- AgSbSe [Pnma], neutral Ag vacancy: r2SCAN+rVV10 change in total cell magnetization due to one vacancy 0.00 μ_B
- tetragonal intermetallic Nd5Ir3 [P4/ncc, tetragonal], neutral vacant iridium site (Vac(Ir)): DFT-r2SCAN (remark: 4f moments left out) change in total cell magnetization due to one vacancy 0.00 μ_B